Computed values

DFT-HSE06 predicts that lithium selenoindate (LiInSe2) (space group Pna2_1) has a volume of 26.4 Å³/atom.
DFT-HSE06 gives Na5TlF8 (space group Immm) a calculated band gap of 5.53 eV.
Measurements on Al2O3 (C2/m) find a density of 3.56 g/cm³ (θ, monoclinic). DFT-PBEsol gives theta-aluminum(III) oxide a density of 3.59 g/cm³ and an energy above competing phases of 38 meV/atom.
the study of adsorption in BEEF-vdW (on RPBE's structures) gives the (0 0 1) MnFe2Ge3 surface (space group Cmmm) a spread of the adsorption energy of COOH over BEEF-vdW's ensemble of 0.21 eV, a spread of the adsorption energy of COOH less that of HCOO over BEEF-vdW's ensemble of 0.24 eV and a spread of the adsorption energy of HCOO over BEEF-vdW's ensemble of 0.26 eV.
r²SCAN+rVV10 gives Pt3In2Bi (space group P6/mmm) a bulk modulus of 133 GPa.
DFT-r2SCAN gives Sm4PdCu3 (space group Pmm2) a formation energy of -0.37 eV/atom.
DFT-r2SCAN predicts that the (1 0 5) facet of praseodymium oxytelluride (Pr2O2Te) (space group I4/mmm) has a surface energy of 0.82 J/m2.
DFT-r2SCAN gives BaSi2-type barium digermanide a formation energy of -0.63 eV/atom.
r²SCAN+rVV10 gives InAl7N8 (space group Cm) a shear modulus of 116 GPa and a Young's modulus of 292 GPa.
DFT-r2SCAN predicts that Mg2Rh3Si (space group R-3m) has a bulk modulus of 158 GPa.
r²SCAN+rVV10 gives Zr5CuBi3 (space group P6_3/mcm) a magnetic moment of 0.00 μB/atom.
DFT-HSE06 predicts that CuInW2O8 (space group C2/c) has a calculated band gap of 1.69 eV.